{"formula": "Nb3Re2Sb2 (niobium rhenium antimonide)", "sg": "I4/mmm", "xc": "r²SCAN", "net magnetization [μ_B/atom]": 0.00}